Computed values

DD-r²SCAN predicts that a Fe_i center in 4H-silicon carbide (net spin 1 μB at charge -1 and 0 μB at charge -2) (remark: such barriers missed their lab check, and real ones can be far lower) has a classical electron capture barrier at charge -1 from the configuration coordinate diagram of 0.01 eV and an electron capture barrier from Marcus theory (initial charge state -1) of 0.00 eV.